Calculated properties

With DFT (r2SCAN), we obtain for HgCd2Te3 (Pmn21) a theoretical band gap of 0.48 eV.

Calculations on MoSeTe (P-3m1) with DFT (PBEsol) yield a theoretical band gap of 0.00 eV.